According to DFT-PBEsol, the (010) surface of Mn2TiSe4 (Cm) (7.0 Å film) has an E_surf of 0.72 J/m^2. According to DFT (LDA), the (001) surface of rock-salt CrN (Fm-3m) (6.1 Å film) (remark: not the ground state; doubtful: it includes the strain energy of another functional's geometry) has an E_surf of 1.20 J/m^2.